Crystal & Symmetry & System & Method & (0001) out-of-plane strain [%] \\
\hline
MnS2 & R-3m & +2.4% biaxial strain in the (0001) plane & r²SCAN+rVV10 & -1.342 \\
rhombohedral YGaH$_{6}$ (yttrium gallium hydride) & No. 166 & under biaxial strain of -1% in the (0001) plane & r2SCAN & 0.457 \\